Within r²SCAN, interstitial-type H defect near the boundary of non-crystalline SiO₂ on non-crystalline InGaZnO₄ (1.9 Å from interface 2 in a-InGaZnO₄, bonded to 1 O for q = +1 and to 1 Zn for q = -1) (remark: one site in one model; one charge is only metastable; the H stays a proton, with its electrons on the stack's own atoms; the same calculation in HSE06 missed its lab check) is found to have a trap energy E_T − E_V for the +1/0 transition, with respect to the a-InGaZnO₄ valence band of 3.03 eV.

Within HSE, S-decorated O vacancy near the interface of amorphous Al₂O₃ on amorphous InGaZnO₄ (depth in a-InGaZnO₄ = 0.7 Å, relative to interface 2) (remark: one site in one model; a metastable level; the glass itself may hold the carrier; a nearby site is lower; a lower state of another sort isn't counted; includes a wider rearrangement of the stack; this method missed its lab check) is found to have a trap energy E_T − E_V for the +2/+1 transition, with respect to the a-InGaZnO₄ valence band of 2.13 eV.